When YPd₂Ge₂ in I4/mmm (uniaxially strained by -0.5% along [100]) is calculated with HSE06, the lowest zone-center optical phonon frequency (negative if imaginary) is 82.62 1/cm.
When calcium pyroantimonate (Ca₂Sb₂O₇) in C2/m is calculated with PBEsol, the lowest zone-center optical phonon frequency (negative if imaginary) is 81.38 1/cm, the average ε∞ is 3.400 and the zero-frequency electronic refractive index (directional average) is 1.844.
When HfMnAu₄ in C2/m is calculated with PET-OMat-S (machine-learned potential), the lowest zone-center optical phonon frequency (negative if imaginary) is 63.92 1/cm.
When hexagonal molybdenum monophosphide (under biaxial strain of +1.5% in the (112̄0) plane) is calculated with PET-OMat-S (machine-learned potential), the lowest zone-center optical phonon frequency (negative if imaginary) is 348.2 1/cm.
We ran MACE-MPA-0 (machine-learned potential) on LaAgSb in P6₃/mmc and found that its lowest zone-center optical phonon frequency (negative if imaginary) is 15.61 1/cm.
When Li2SnO3 in Cmmm (-1.2% uniaxial strain along [100]) is calculated with PBEsol, the lowest zone-center optical phonon frequency (negative if imaginary) is 213.3 1/cm.
We ran r2SCAN on In2AlGaSe4 in P1 (+1.6% biaxial strain in the (001) plane) (remark: doubtful: this method may have relaxed the cell to another structure than the given one) and found that its lowest zone-center optical phonon frequency (negative if imaginary) is 25.25 1/cm.
When BaCu₂GeS₄ in P3₁21 (external pressure of 2 GPa) is calculated with PBEsol, the lowest zone-center optical phonon frequency (negative if imaginary) is 47.49 1/cm.